When ZnGeN₂ in No. 112 (species: H2O, start: crystal) is calculated with r²SCAN, the H₂O uptake by weight in the first reaction step is 32.6 %.